DFT results

Formula & Symmetry & System & Theory & Maximum dynamically screened moment of a d shell in the paramagnetic state [Bohr magnetons] & Largest instantaneous d-shell moment m$_{inst}$ [Bohr magnetons] \\
\hline
AgAlTe2 & I-42d & Ti substituting for Al, 1 in 8 & PBEsol+DMFT & 1.105 & 1.655 \\